DFT results

[r²SCAN+rVV10] a free-standing (110) film of 6 cation layers cut from rutile (P42/mnm) TiO2, 2×1 cell, bare, doped with 1 Ca for Ti and 1 O vacancy per 38 Å² cell, dopants in the outermost cation layer (remark: this method missed its lab check): Ca segregation energy relative to the film centre, negative when favourable = -1.487 eV per Ca
[r²SCAN+rVV10] free-standing ZrO2 slab (parent phase: monoclinic P21/c, orientation: (-111), cation layers: 6), Ca-doped in the top cation layer, 1 Ca on Zr sites and 1 oxygen vacancy per 44 Å², unpassivated (remark: this method missed its lab check): Ca segregation energy relative to the film centre, negative when favourable = -2.061 eV per Ca